Computed values

| compound | system | theory | remark | bulk energy of the parent phase with respect to monoclinic P21/c bulk [meV per cation] |
|---|---|---|---|---|
| unsupported 5-cation-layer ZrO₂ (010) slab cleaved from the centrosymmetric orthorhombic Pbcn phase | clean slab, indexed to a 5.0 × 5.6 × 5.2 Å bulk cell | HSE06 on r²SCAN+rVV10 geometries | not checked against measurements | 112.1 |
| free-standing HfO₂ slab (parent phase: polar orthorhombic Pca21, orientation: (100), cation layers: 3) | uncapped clean surfaces, c-axis polar | PBEsol on r²SCAN+rVV10 geometries | not checked against measurements | 60.0 |
| T-phase (P42/nmc) Hf₀.₅Zr₀.₅O₂ (100) film with 4 layers of metal ions and vacuum on both sides | clean slab, Hf and Zr on alternating planes, indexed to a 3.6 × 3.6 × 5.2 Å bulk cell | r²SCAN+rVV10 | not checked against measurements | 94.5 |